Ru2Ni3Cu2 (space group R3m) was studied in r²SCAN (remark: doubtful), where its V/N equals 12 A^3/atom.
Within GGA-PBEsol, GaZnAuTi (space group P-1) is found to have a V/N of 15 A^3/atom.
Rh<sub>5</sub>Si<sub>3</sub> (space group Pbam) was studied in MACE-MPA-0 (machine-learned potential), where its V/N equals 13 A^3/atom.
Mg4Zr2Ag3AuGa4 (space group Pm) was studied in GGA-PBEsol, where its V/N equals 19 A^3/atom.
Al<sub>4</sub>Au<sub>2</sub>PtAg (space group P2<sub>1</sub>) was studied in HSE06, where its V/N equals 17 A^3/atom.
NiPtHf<sub>2</sub>Ge<sub>2</sub> (space group Cm) was studied in PET-OMat-S (machine-learned potential), where its V/N equals 18 A^3/atom.
Si<sub>4</sub>C (space group R-3m) was studied in PET-OMAD-S (machine-learned potential), where its V/N equals 16 A^3/atom.
Within GGA-PBEsol, Pd<sub>2</sub>W (space group Immm) is found to have a V/N of 15 A^3/atom.
Within PET-OMat-S (machine-learned potential), Ti6W3CoNi2 (space group Cmmm) is found to have a V/N of 15 A^3/atom.
Within r²SCAN, HfNb11 (space group Cmmm) is found to have a V/N of 18 A^3/atom.
Within BLYP, La4PdPSeS (space group P2/m) is found to have a V/N of 29 A^3/atom.
CoCuLuAs<sub>2</sub> (space group F222) was studied in SevenNet-l3i5 (machine-learned potential), where its V/N equals 16 A^3/atom.